Computed values

| formula | system | theory | remark | result |
|---|---|---|---|---|
| neutral Rh atom interacting with a neutral Ta atom in vacuum | zero of energy at infinitely separated atoms, lowest electronic state obtained | scalar-relativistic MP2 | not checked against measurements; lacks spin-orbit coupling, which matters here; far from CCSD(T), as second order isn't enough | interaction energy (1.4 Å apart) 21.74 eV; interaction energy (1.5 Å apart) 9.238 eV; interaction energy (1.6 Å apart) 1.633 eV; interaction energy (1.8 Å apart) -5.487 eV; interaction energy (2 Å apart) -7.224 eV |
| neutral He atom interacting with a neutral Cu atom in vacuum | zero of energy at infinitely separated atoms, lowest electronic state obtained | scalar-relativistic MP2 | not checked against measurements | interaction energy (0.6 Å apart) 71.15 eV; interaction energy (0.7 Å apart) 42.03 eV; interaction energy (0.8 Å apart) 24.77 eV; interaction energy (0.9 Å apart) 14.48 eV; interaction energy (1 Å apart) 8.445 eV; interaction energy (1.1 Å apart) 4.979 eV |
| neutral Mg atom interacting with a neutral Ni atom in vacuum | zero of energy at infinitely separated atoms, lowest electronic state obtained | scalar-relativistic CCSD(T) | not checked against measurements | interaction energy (1.8 Å apart) 1.179 eV; interaction energy (2 Å apart) -0.027 eV; interaction energy (2.2 Å apart) -0.577 eV |
| neutral Ge atom interacting with a neutral Br atom in vacuum | zero of energy at infinitely separated atoms, lowest electronic state obtained | scalar-relativistic LDA | not checked against measurements | interaction energy (0.6 Å apart) 1007.0 eV; interaction energy (0.7 Å apart) 562.9 eV; interaction energy (0.8 Å apart) 322.3 eV; interaction energy (0.9 Å apart) 194.6 eV; interaction energy (1 Å apart) 122.4 eV; interaction energy (1.1 Å apart) 78.62 eV |
| neutral N atom interacting with a neutral Fe atom in vacuum | zero of energy at infinitely separated atoms, lowest electronic state obtained | scalar-relativistic ωB97M-V | not checked against measurements | interaction energy (0.125 Å apart) 8954.8 eV; interaction energy (0.15 Å apart) 6510.2 eV; interaction energy (0.2 Å apart) 3714.3 eV; interaction energy (0.25 Å apart) 2287.7 eV; interaction energy (0.3 Å apart) 1504.9 eV; interaction energy (0.35 Å apart) 1044.1 eV |
| neutral Sc atom interacting with a neutral Lu atom in vacuum | zero of energy at infinitely separated atoms, lowest electronic state obtained | scalar-relativistic Hartree-Fock | not checked against measurements | interaction energy (1.3 Å apart) 42.83 eV; interaction energy (1.4 Å apart) 29.77 eV; interaction energy (1.5 Å apart) 20.69 eV; interaction energy (1.6 Å apart) 14.50 eV; interaction energy (1.8 Å apart) 7.565 eV; interaction energy (2 Å apart) 4.123 eV |
| an isolated pair of neutral K and Ti atoms | lowest electronic state found, relative to the separate atoms | scalar-relativistic CCSD(T) | not checked against measurements | interaction energy (0.25 Å apart) 5164.8 eV; interaction energy (0.3 Å apart) 3397.2 eV; interaction energy (0.35 Å apart) 2327.1 eV; interaction energy (0.4 Å apart) 1645.5 eV; interaction energy (0.45 Å apart) 1193.3 eV; interaction energy (0.6 Å apart) 533.9 eV |
| neutral Rb atom interacting with a neutral Sr atom in vacuum | zero of energy at infinitely separated atoms, lowest electronic state obtained | scalar-relativistic r2SCAN | not checked against measurements | interaction energy (0.7 Å apart) 705.9 eV; interaction energy (0.8 Å apart) 447.9 eV; interaction energy (0.9 Å apart) 298.0 eV; interaction energy (1 Å apart) 203.2 eV; interaction energy (1.1 Å apart) 141.3 eV; interaction energy (1.2 Å apart) 99.70 eV |
| neutral Li atom interacting with a neutral O atom in vacuum | zero of energy at infinitely separated atoms, lowest electronic state obtained | scalar-relativistic CCSD(T) | not checked against measurements | interaction energy (0.05 Å apart) 5099.6 eV; interaction energy (0.07 Å apart) 3284.8 eV; interaction energy (0.1 Å apart) 1997.0 eV; interaction energy (0.125 Å apart) 1428.1 eV; interaction energy (0.15 Å apart) 1063.5 eV; interaction energy (0.2 Å apart) 631.9 eV |
| an isolated pair of neutral Li and Cs atoms | lowest electronic state found, relative to the separate atoms | scalar-relativistic LDA | not checked against measurements | interaction energy (0.35 Å apart) 959.6 eV; interaction energy (0.4 Å apart) 697.4 eV; interaction energy (0.45 Å apart) 522.6 eV; interaction energy (0.5 Å apart) 399.7 eV; interaction energy (0.6 Å apart) 241.9 eV; interaction energy (0.7 Å apart) 151.2 eV |
| an isolated pair of neutral Ti and Lu atoms | lowest electronic state found, relative to the separate atoms | scalar-relativistic Hartree-Fock | not checked against measurements | interaction energy (1.3 Å apart) 39.32 eV; interaction energy (1.4 Å apart) 26.66 eV; interaction energy (1.5 Å apart) 18.31 eV; interaction energy (1.6 Å apart) 12.85 eV; interaction energy (1.8 Å apart) 6.618 eV; interaction energy (2 Å apart) 3.502 eV |
| an isolated pair of neutral Mo and Au atoms | lowest electronic state found, relative to the separate atoms | scalar-relativistic r2SCAN | not checked against measurements | interaction energy (0.35 Å apart) 11053.3 eV; interaction energy (0.4 Å apart) 7595.9 eV; interaction energy (0.45 Å apart) 5292.7 eV; interaction energy (0.5 Å apart) 3762.2 eV; interaction energy (0.6 Å apart) 2051.7 eV; interaction energy (0.7 Å apart) 1191.4 eV |
| neutral C atom interacting with a neutral Re atom in vacuum | zero of energy at infinitely separated atoms, lowest electronic state obtained | scalar-relativistic r2SCAN | not checked against measurements | interaction energy (0.5 Å apart) 682.4 eV; interaction energy (0.6 Å apart) 378.1 eV; interaction energy (0.7 Å apart) 215.1 eV |
| neutral Sb atom interacting with a neutral W atom in vacuum | zero of energy at infinitely separated atoms, lowest electronic state obtained | scalar-relativistic PBE0 | not checked against measurements | interaction energy (0.4 Å apart) 8256.5 eV; interaction energy (0.45 Å apart) 5700.1 eV; interaction energy (0.5 Å apart) 4062.5 eV; interaction energy (0.6 Å apart) 2216.2 eV; interaction energy (0.7 Å apart) 1268.1 eV; interaction energy (0.8 Å apart) 746.6 eV |
| neutral Ge atom interacting with a neutral Pt atom in vacuum | zero of energy at infinitely separated atoms, lowest electronic state obtained | scalar-relativistic CCSD(T) | not checked against measurements | interaction energy (0.9 Å apart) 314.1 eV |
| neutral Li atom interacting with a neutral Ti atom in vacuum | zero of energy at infinitely separated atoms, lowest electronic state obtained | scalar-relativistic MP2 | not checked against measurements | interaction energy (0.07 Å apart) 8449.4 eV; interaction energy (0.1 Å apart) 5010.0 eV; interaction energy (0.125 Å apart) 3537.7 eV; interaction energy (0.15 Å apart) 2630.0 eV; interaction energy (0.2 Å apart) 1595.1 eV; interaction energy (0.25 Å apart) 1029.8 eV |